Calculated properties

Calculations on P migration by the interstitial mechanism in TiSi (space group Pnma) (at the highest saddle for diffusion in three dimensions, P next to 3 Si and 3 Ti, host Ti displaced off the lattice sites) with DFT (r2SCAN) yield a lower P vibrational frequency ħω normal to the jump path in a rigid host lattice of 47 meV and a ħω of P (stiffer of two modes perpendicular to the path, fixed host) of 68 meV.
With DFT (r2SCAN), we obtain for phosphorus trapped by the silicon vacancy in TaSi2 (space group No. 180) (P coordination: 5 Ta + 7 Si) a P vibrational energy ħω (lowest of three modes, frozen host lattice) of 33 meV, a ħω_2 of P in the frozen host (ω1 ≤ ω2 ≤ ω3) of 33 meV and a vibrational quantum hν of P in a rigid host (stiffest of three modes) of 43 meV.